Q: What does r2SCAN+rVV10 give for the Pd(001)/w-AlN(0001)/Pd(001) capacitor in short circuit (8 cation planes thick, fcc Pd strained to fit the film, abrupt single-domain model, at the interface that the polarization points toward) (remark: not checked against measurements)?
A: The area-normalised count of contacts from film aluminum to electrode palladium is 34.3 per nm², the d_min(Al_film–Pd_electrode) is 2.55 Å and the average Al(film)–Pd(electrode) bond length is 2.75 Å.